Calculated properties

Compound & Case & Theory & Remark & Result \\
\hline
CH$_3$N* dissociation to CH$_3$* + N* over Si-terminated TiSi(210) (lattice constants b < c < a) & - & optB88-vdW//rev-vdW-DF2 & the same calculation in rev-vdW-DF2 missed its lab check & intrinsic activation energy of the surface step, from the adsorbed reactant 1.65 eV \\
hydroxylated α-Al2O3(0001), with 15.3 bridging OH per nm² & O atom (in a molecule with no bond to the surface; bonded to H and C; accepting 2 H bonds from O, donating an H bond to O) of intact adsorbed EtOH, coverage 0.73 per nm² & r2SCAN ΔSCF on r2SCAN+rVV10 geometries & - & E$_B$(O 1s) (adsorbate-free surface E$_{vac}$ = 0, calibrated to one experimental line) 536.76 eV; O 1s chemical shift referenced to the substrate's own O 1s line 2.52 eV; initial-state part of BE(O 1s) − BE(substrate O 1s) 1.62 eV; O 1s final-state shift vs. the substrate line 0.90 eV \\
bare C54-TiSi$_2$(001) substrate against an amorphous SiO$_2$ substrate with 4.1 × 10¹⁴ OH/cm² & initial uptake of HfCl4 after the inhibitor (dimethylamino)trimethylsilane (100 Pa; a layer with a one-molecule gap in each cell wherever it stays), precursor at 10 Pa & transition-state theory on r2SCAN+rVV10 (no better than guessing on published processes) & this method missed its lab check on sticking probabilities; first steps on ideal surfaces, not a film's selectivity; one patch of a glass that a learned potential made; the slab has a lower form; this approach missed its lab check on selectivity; uptake on SiO2 may be too high; uptake on TiSi2(001) is rough & log10(rate on TiSi$_2$(001) / rate on SiO$_2$) at 150 °C 1.5; log10(rate on TiSi$_2$(001) / rate on SiO$_2$) at 250 °C 2.0 \\
organosilicate glass (SiCOH) with CH2 as a quarter of its bridges (modelled as Si32C16O48H32) & one HCl molecule, at one cell's bottleneck, in a ring of 9 Si, 3 C and 6 O atoms, centred 0.81 Å from the nearest atom of the undisturbed glass, closest contact H to O 1.61 Å & PBE0-D3(BJ) on r2SCAN+rVV10 geometries & not checked against measurements; the glass is a bond-switching model; the top is approximate, as no saddle converged & bottleneck energy of the easiest permeation path through the glass, relative to the permeant in vacuum 1.07 eV; overall diffusion barrier along the optimal minimum-energy path (MEP) through the glass, referenced to the lowest-energy site 1.54 eV \\
gas-phase reaction AlCl2(NHEt) → AlCl2 + NHEt & - & ωB97M(2)//PBE0-D3(BJ) & not checked against measurements & bond dissociation enthalpy (BDE) at 298 K 420.9 kJ mol⁻¹ \\
single Rh adatom on a bilayer of Cu adopting the in-plane lattice of Rh(111) & - & transition-state theory on PBEsol & not checked against measurements; the added element's arrangement is assumed; the prefactor is assumed, and may be tenfold off; only a scale, as the barrier is under 3 kT & hop frequency per pathway in the easiest direction at 250 °C 9.3e+11 s⁻¹; hop frequency per pathway in the easiest direction at 400 °C 2.1e+12 s⁻¹ \\
interstitial F at the coincidence interface of Si-terminated CoSi2(111) with β-Si3N4(0001) & one solute atom per 0.49 nm², matched at 4:1 surface cells, rotated by 0°, Si3N4 strained by -1.2% and -1.2% & GGA-PBEsol & the same calculation in r2SCAN missed its lab check; an idealized interface, with no sites tried inside the Si3N4; the fracture surfaces are metastable; includes a transfer of charge that parted faces wouldn't have & solute-induced change in the work of separation per solute atom in the Rice-Wang model, solute on the Si$_3$N$_4$ side after fracture (negative = embrittling) -1.97 eV \\
Si(111) surface with each topmost Si atom bonded to one H atom & etch step (*Si)3Si(OH) + HF(g) → (*Si)2SiF(OH) + *SiH (HF breaking the Si-Si back bond), 1.15 nm² cell & rev-vdW-DF2//r2SCAN+rVV10 & not checked against measurements & adsorption energy E$_{ads}$ before reaction (negative = exothermic) -0.42 eV; relative energy of the product (separated reactants = 0) -0.45 eV \\